{"compound": "SbO(PO4)", "space_group": "C2/c", "method": "G0W0@r²SCAN", "computed E_g^QP (G₀W₀) [eV]": 6.15}
{"compound": "CsIr2Sb2", "space_group": "I4/mmm", "system": "(001) surface", "method": "r²SCAN+rVV10", "E_surf [J/m^2]": 0.42}